| compound | symmetry | system | method | remark | result |
|---|---|---|---|---|---|
| monoclinic HfO2 | P21/c | Sn on Hf's site next to Sn on Hf's site, charge +1, spin 1/2, about C1 symmetry, nucleus: O with 3 Hf at 2.04 to 2.19 Å, 2.65 Å from the atom with the most spin | HSE06 | - | a_iso(¹⁷O) -14.6 MHz; anisotropic part b of the ¹⁷O hyperfine interaction (A∥ = a_iso + 2b) -14.5 MHz; ¹⁷O quadrupolar coupling constant C_Q -1.91 MHz; electric field gradient asymmetry parameter 0.82; local spin population from Voronoi analysis 0.084 electrons; atomic s spin population ρ_s (PAW sphere) 0.002 electrons |
| the gas-phase silylation ReCl5 + SiHCl3 → Re(SiCl3)Cl4 + HCl | - | - | transition-state theory with Eckart tunneling on PW6B95-D3(BJ)//ωB97X-D3(BJ) | not checked against measurements; strong spin-orbit coupling is left out | log10 k at 100 °C (high-pressure limit, k in cm³ molecule⁻¹ s⁻¹) -30.9; log10 k at 200 °C (high-pressure limit, k in cm³ molecule⁻¹ s⁻¹) -27.5; log10 k at 300 °C (high-pressure limit, k in cm³ molecule⁻¹ s⁻¹) -25.2; log10 k at 400 °C (high-pressure limit, k in cm³ molecule⁻¹ s⁻¹) -23.6 |
| hydroxylated α-Al2O3(0001), with 15.3 bridging OH per nm² | - | C atom (in a molecule with no bond to the surface; bonded to 3 H and N; one of 6 alike) of intact adsorbed SiH(NMe2)3, coverage 0.73 per nm² | HSE06 ΔSCF on r2SCAN+rVV10 geometries | not checked against measurements | C 1s core-level shift relative to C bonded to 3 H and N in gas-phase SiH(NMe2)3 -1.39 eV |
| Ti(CH3)Cl2* dissociation to Ti(CH3)Cl* + Cl* on the Ti5Si3(0001) surface exposing both Si and Ti | - | - | r2SCAN+rVV10//rev-vdW-DF2 | this method puts whole depositions too far uphill; run without spin, with rev-vdW-DF2's change with spin added; the program warned about an electronic state | surface reaction energy ΔE, each adsorbate in its own cell -0.54 eV |